Simulation summary

According to RPBE//r2SCAN+rVV10, the reaction O-H* + O-TiCl3* → (O)2TiCl2* + HCl (later ligand exchange; following O-H* + TiCl4 → O-TiCl3* + HCl; the grafted Ti is bonded to two O and one OH of the surface) on hydroxylated monoclinic HfO2(001), with 7.6 bridging OH per nm² (1.06 nm² supercell) (remark: not checked against measurements) has an energy of reaction including desorption of the gaseous product of 1.34 eV and a ΔE (reaction, separated products, best site found) of 0.25 eV.
At the harmonic transition-state theory on rev-vdW-DF2 level, the decomposition of surface-bound Ir(CH2CHCH2)(CO)3 to surface-bound Ir(CH2CHCH)(CO)3 and H on Ir(211) with 2.2 coadsorbed CH2CHCH2 per nm² (surface cell area 1.82 nm²) (remark: this method missed its lab check on clean surfaces' barriers; may be too fast, as any rise to the separated fragments isn't counted) shows a log10 of the reactive sticking coefficient at 300 °C, neglecting site blocking by the layer of 0.0.